DFT results

YLuSbBi (R3m, No. 160) by MACE-MPA-0 (machine-learned potential) (remark: without LO-TO splitting) → highest Γ-point phonon frequency 149 1/cm